Computed values

* Ba2Sr7 (P-3m1), neutral vacant Ba site, 36-atom simulation cell, Ba-rich chemical potentials: MACE-MPA-0 (machine-learned potential) formation energy 0.78 eV